{"compound": "wurtzite gallium mononitride", "system": "strontium-for-gallium substitution, charge +1, spin 1, about Cs symmetry, nucleus: Ga with 4 N at 1.93 to 1.95 Å, 3.33 Å from the atom with the most spin, mean of 2 alike", "method": "PBEsol on HSE06 geometries", "quadrupole coupling eQVzz/h of ⁶⁹Ga [MHz]": -3.20, "net spin on the atom (in its Voronoi cell) [electrons]": -0.001}
{"compound": "β-gallium sesquioxide", "system": "calcium-for-gallium substitution next to a carbon-for-oxygen substitution, charge 0, spin 1/2, on the O site with 3 Ga at a mean 1.91 Å and the Ga site with 6 O at a mean 2.00 Å, about C1 symmetry, nucleus: Ga with 5 O at 1.99 to 2.08 Å and 1 C at 2.06 Å, 2.06 Å from the atom with the most spin", "method": "r2SCAN on HSE06 geometries", "quadrupole coupling eQVzz/h of ⁶⁹Ga [MHz]": -26.8, "net spin on the atom (in its Voronoi cell) [electrons]": 0.003}